Simulation summary

crystal  symmetry  case  functional  remark  result
Ag3AuCu2Sn2  Pm  +3% equibiaxial strain in (010), other strain components zero  PBEsol  doubtful  energy difference ΔE with respect to the unstrained lattice 17.71 meV/atom
cubic BaZrO3  Pm-3m  +2% equibiaxial strain in (111), other strain components zero  PBEsol  -  energy difference ΔE with respect to the unstrained lattice 13.39 meV/atom; mean in-plane stress σ∥ (positive = tensile) 7.015 GPa
ordered KSnAs0.5Sb0.5  P3m1  under uniaxial strain of +2% in the [1-100] direction, other dimensions fixed  PET-OMAD-S+D3(BJ) (machine-learned potential)  -  energy difference ΔE with respect to the unstrained lattice 1.857 meV/atom; uniaxial stress (+ tensile, − compressive) 0.950 GPa
AgCrSeTe  R3m  under biaxial strain of +3% in the (0001) plane  LDA  doubtful: it includes the strain energy of another functional's geometry  energy difference ΔE with respect to the unstrained lattice 20.47 meV/atom
ordered Hg0.25Zn0.75S0.5Se0.5  Cm  [100] axis strained uniaxially by +1.5%  PBEsol  -  energy difference ΔE with respect to the unstrained lattice 1.086 meV/atom; uniaxial stress (+ tensile, − compressive) 1.243 GPa
rutile TiO2  P42/mnm  [100] axis strained uniaxially by -2%  CHGNet 0.3.0 (machine-learned potential)  -  energy difference ΔE with respect to the unstrained lattice 1.605 meV/atom; uniaxial stress (+ tensile, − compressive) -2.322 GPa
AlTaO4  C2/c  under biaxial strain of +1.5% in the (001) plane  PBEsol  -  energy difference ΔE with respect to the unstrained lattice 2.001 meV/atom; mean in-plane stress σ∥ (positive = tensile) 2.066 GPa
Zr3Cu  Pm-3m  [111] axis strained uniaxially by -1%  PET-OMat-S (machine-learned potential)  -  energy difference ΔE with respect to the unstrained lattice 0.514 meV/atom; uniaxial stress (+ tensile, − compressive) -0.837 GPa